Calculated properties

LAK on r2SCAN geometries run on amorphous InGaZnO_x (In/Ga/Zn molar ratio 2/1/1), O atom (bonded to 1 In and 3 Zn; to 1 In, 1 Ga and 2 Zn without the defect; 3.02 Å from the defect) at an O vacancy holding one H (charge +1; as H on metal; the missing O was bonded to 1 In, 1 Ga and 1 Zn; nearest metals Zn at 1.7 Å, In at 2.1 Å, Ga at 2.5 Å, Ga at 3.0 Å and Zn at 3.6 Å) (remark: such values missed their lab check; a learned potential made the glass; includes a lasting rearrangement of the glass) finished: C_Q (e²qQ/h) of ¹⁷O = 3.20 MHz
r2SCAN ΔSCF on HSE06+D3(BJ) geometries run on amorphous SiO2 on single-layer MoS2, mean line of the regular Mo atoms inside the monolayer MoS2 in a stack (remark: one small model of the interface) finished: core-level Mo 3d5/2 binding energy (from the valence band maximum of monolayer MoS2, calibrated to one measured line) = 228.54 eV
GGA-PBEsol run on NiAl (Pm-3m), step along [1-10] on the (110) surface, unreconstructed, one layer high, from the vicinal (2 2 -1) surface with terraces 5.7 Å wide, second lowest-energy edge termination in PBEsol at midway chemical potentials, whose least coordinated atom is Ni with 7 neighbours, with 0.5 fewer Al atoms per period than the crystal and its terraces would have, for the Al atom with 11 neighbours within 2.98 Å finished: atomic shift from the bulk-truncated position perpendicular to the vicinal plane (positive toward the vacuum) = 0.12 Å, average relative bond-length change Δd/d_bulk = 0.7 %
LAK on r2SCAN geometries run on amorphous In-Ga-Zn oxide (In:Ga:Zn = 1:3:2), Zn atom (bonded to 5 O; 3.61 Å from the defect) at an O vacancy holding two H (charge 0; as two H on metals; the missing O was bonded to 2 In, 1 Ga and 1 Zn; nearest metals In at 1.6 Å, Ga at 1.8 Å, Zn at 2.7 Å, In at 3.3 Å and Ga at 3.8 Å) (remark: such values missed their lab check; a learned potential made the glass; the structure isn't a minimum in HSE06; includes a lasting rearrangement of the glass) finished: ⁶⁷Zn quadrupole coupling C_Q (eQV_zz/h) = 9.9 MHz
HSE06 on r2SCAN geometries run on amorphous InGaZnO4 of low density (5.53 g/cm³), O atom (bonded to 1 In and 3 Zn; 3.86 Å from the defect) at an O vacancy holding one H (charge +1; as H on metal; the missing O was bonded to 1 Ga and 3 Zn; nearest metals Ga at 1.9 Å, Zn at 2.1 Å, Zn at 2.7 Å, Zn at 3.3 Å and Zn at 3.4 Å) (remark: such values missed their lab check; a learned potential made the glass; the sign means little, as η is near 1) finished: C_Q (e²qQ/h) of ¹⁷O = -3.42 MHz
PBEsol on r2SCAN+rVV10 geometries run on perovskite CaTiO3 with 1 Al and 1 Nb both substituting for Ti per 8 formula units, lowest arrangement found, stress-free, space group P-1, pseudocubic axes a ≤ b ≤ c (remark: not checked against measurements) finished: ⟨Z*aa⟩ of O = -2.99 e, mean O BEC along b = -2.99 e, average Born effective charge of O along the c axis = -2.99 e
RPBE//r2SCAN+rVV10 run on hydroxylated rutile SnO2(110), with 4.7 terminal OH and 4.7 bridging OH per nm², after replacing 9.3 OH per nm² by Cl, reaction OH(surface) + 1/2 Cl2(g) → Cl(surface) + 1/2 O2(g) + 1/2 H2(g), 1.29 nm² cell (remark: not checked against measurements; sensitive to the slab's thickness) finished: coverage-averaged reaction energy, 0 → this coverage = 1.58 eV
r2SCAN+rVV10//rev-vdW-DF2 run on Ta(CH3O)3N* → Ta(CH3O)2N* + CH3O* on the N-terminated ε-TaN(10-11) surface (remark: the same calculation in rev-vdW-DF2 missed its lab check) finished: transition-state energy relative to the adsorbed reactant = 0.47 eV
PBE0-D3(BJ)//ωB97X-D3(BJ) run on gaseous IrCp(CO)(PH3), name: carbonyl(cyclopentadienyl)(phosphine)iridium (remark: not checked against measurements; the ion is at best metastable; a dipole-bound anion wouldn't show in this basis) finished: adiabatic EA = -0.07 eV
ωB97M-V/SMD//B3LYP-D4 run on the aqueous cleavage of the In-Sb bond of InCl2(H2O)-SbH2 (a cluster model of InSb) by water, 3 further explicit waters, in pure water, hydrolysis (remark: this method missed its lab check; includes the metal's uptake of water; the metal may hold too few waters) finished: electronic energy change on forming the reactant complex from the isolated reactants = -48.0 kJ mol⁻¹, electronic energy of the first transition state relative to the separated reactants (H transfer) = 83.0 kJ/mol, electronic energy of the intermediate relative to the separated reactants (with the bond whole and no new group other than water on the metal) = 22.7 kJ/mol, relative electronic energy of TS2 (In-Sb scission, separated reactants as zero) = 25.0 kJ mol⁻¹, electronic energy of the product complex relative to the isolated reactants = 20.6 kJ mol⁻¹
scalar-relativistic LDA run on bromine–yttrium neutral-atom pair in isolation, lowest electronic state found, classical scattering by the repulsive part of the potential, by centre-of-mass energy (remark: not checked against measurements) finished: diffusion cross-section Q⁽¹⁾ at E = 100 eV = 4.85 Å², diffusion cross-section Q⁽¹⁾ at E = 300 eV = 2.93 Å², diffusion cross-section Q⁽¹⁾ at E = 1000 eV = 1.52 Å², diffusion cross-section Q⁽¹⁾ at E = 3000 eV = 0.805 Å²
ωB97M-V//ωB97X-D3(BJ) run on gas-phase dissociative electron attachment e⁻ + Mo(O)EtCl → MoEtCl⁻ (rearranged) + O (remark: not checked against measurements; a ground state's spin is unsure) finished: thermochemical threshold at 0 K = 5.19 eV